DFT results

Compound & Case & Functional & Remark & Fermi-referenced Nb 3d binding energy of the solid minus the vacuum-referenced value for NbF5 gas [eV] \\
\hline
Mo(110)–amorphous Al2O3–Mo(110) junction with O added at an areal density of 6.2 nm⁻² & added Nb atom (bonded to 5 O at 2.02 to 2.15 Å and 1 Mo at 3.13 Å; 2.1 Å into the amorphous Al2O3 from the electrode's outer plane) at Nb on Al's site (2.1 Å into the amorphous Al2O3 from the electrode's outer plane) in a stack & LAK ΔSCF on r2SCAN geometries & atoms' shifts narrowly missed their lab check; one small model of the interface; the stack has a lower, rebuilt form; a final state screened by an electron from the metal, up to 1 eV under the poorly screened one; the oxide's binding energies are probably too high & -12.92 \\